First-principles data

formula & symmetry & method & remark & formation energy from the elements [eV per atom] \\
\hline
Sb$_2$Al$_3$As$_5$ & R3m & rSCAN & doubtful: it includes the strain energy of another functional's geometry & -0.23 \\
TiIrCo$_2$ & P4/mmm & LDA & - & -0.51 \\
ZrTaSi2 & Cmmm & PET-MAD-S 1.6 (machine-learned potential) & - & -0.36 \\
Y$_2$AuP$_3$ & P$\bar{6}$m2 & WC & doubtful: it includes the strain energy of another functional's geometry & -0.83 \\
InAg$_7$Se$_4$ & C2/m & RPBE+D3 & doubtful: it includes the strain energy of another functional's geometry & -0.01 \\
Zn2SnPCl3 & P4/mmm & PET-MAD-S 1.6 (machine-learned potential) & - & -0.68 \\
Pb$_4$GeCSn$_2$ & Pm & PBE & - & 0.40 \\
Li$_3$BaGaTe$_4$ & P$\bar{4}$3m & PBEsol & - & -0.68 \\
BiSbAs2O10 & P-1 & WC & - & -0.96 \\
KLaHf$_2$O$_6$ & Amm2 & revPBE & - & -3.15 \\
ordered SnS$_{1.5}$Se$_{0.5}$ & P3m1 & r2SCAN+rVV10 & doubtful: it includes the strain energy of another functional's geometry & -0.55 \\
Pt4S5Se3 & Pm & PBE & doubtful: it includes the strain energy of another functional's geometry & -0.35 \\
VSn3S8 & R-3m & PET-OMat-S (machine-learned potential) & - & -0.45 \\
TaNb$_2$C$_3$ & P$\bar{6}$m2 & r2SCAN & doubtful: it includes the strain energy of another functional's geometry & -0.59 \\
Ge6SiC5 & Cm & PBEsol & - & 0.67 \\
Sr$_2$FeTeO$_6$ & Fm$\bar{3}$m & PBE & doubtful: it includes the strain energy of another functional's geometry & -1.79 \\